First-principles data

Calculations on a nitrogen dopant on an oxygen site in KAgO (I4/mmm) with r2SCAN with HSE06 band edges yield a photoluminescence linewidth at 300 K for recombination of a valence-band hole with the defect in charge state -1 of 0.35 eV.